DFT results

## Ti6W5Al in Immm, #71, -3% [100] uniaxial strain
PBEsol+DMFT results
computed energy gap: 0.00 eV

## IrCo2Cu2Al in Imm2, #44
PBEsol+DMFT results
computed energy gap: 0.00 eV

## Li3AuI4 in Amm2, on the lattice of Li3AgI4
r2SCAN+SOC results
computed energy gap: 1.87 eV

## CdHg3Se2Te2 in Cmm2
PBEsol results
computed energy gap: 0.00 eV

## Mn6ZnSnN2 in P4/mmm, #123, +2% [100] uniaxial strain
PBEsol+DMFT results
computed energy gap: 0.00 eV

## TiPt2S2Se4 in P-3m1, #164, biaxial ε∥ = +2%, (0001) plane
rev-vdW-DF2 results
computed energy gap: 0.00 eV

## PtCuAl in Imma, #74, pressurized to 5 GPa
PBEsol results
computed energy gap: 0.00 eV

## Mg2CdHgSe4 in I-42m, #121
r2SCAN results
computed energy gap: 1.50 eV

## LiZrRhGe in F-43m, #216
DD-r2SCANH results
computed energy gap: 2.06 eV

## SrCd2As2 in P-3m1
HSE06 results
computed energy gap: 0.88 eV

## SnH3Br in Cmc21, #36
r2SCAN-L results
computed energy gap: 4.05 eV

## NpSi2 in C2/c, +2% biaxial strain in the (010) plane
N12 results
computed energy gap: 0.00 eV

## ScBi2FeO6 in R-3, #148
LAK results
computed energy gap: 1.83 eV

## InGaAl4P2As4 in C2/m, #12
HSE06 results
computed energy gap: 0.00 eV

## Hf3S in P6322, #182
HSE06 results
computed energy gap: 0.00 eV

## Zn2Cd2S2TeSe in P4/mmm, #123
PBEsol results
computed energy gap: 0.00 eV

## FeSi-type chromium monosilicide, biaxially strained by +3% in the (111) plane, cell otherwise fixed
PBEsol results
computed energy gap: 0.00 eV
experimental value: unstrained CrSi (P213): band gap 0 eV (metallic, no gap)

## AlGaTe2 in P4/nmm, #129, biaxially strained by -1.5% in the (001) plane, cell otherwise fixed
v2-sregTM results
computed energy gap: 0.00 eV

## CuNiO2 in C2/m, #12, spiral magnetic structure, 120° turn angle
PBEsol results
computed energy gap: 0.00 eV
experimental value: CuNiO2 (phase not stated): band gap 2.4 eV (sol-gel film on p-Si)

## VNO2F6 in Cmmm, at 0.5 GPa
rev-vdW-DF2 results
computed energy gap: 3.04 eV

## Ag2CuAu3 in P3m1, on the lattice of Ag2CuIn3
PBEsol results
computed energy gap: 0.00 eV

## C14N2H6SeS in P1
ωB97X results
computed energy gap: 6.75 eV

## BaHfV2O8 in P-3m1, #164
HSE06 results
computed energy gap: 4.72 eV

## MnCu2Zn in P4/mmm, #123, biaxial ε∥ = -1%, (001) plane
BEEF-vdW results
computed energy gap: 0.00 eV